Computed values

formula	symmetry	method	calculated band-gap energy [eV]
Zn3GeS4	Pmm2	HSE	1.75